Computed values

(010) MgHg2Te3 surface (#36), top layer MgHg2Te3, then MgHg2Te3; r²SCAN+rVV10; tensile surface stress τ averaged over in-plane directions 0.2 N/m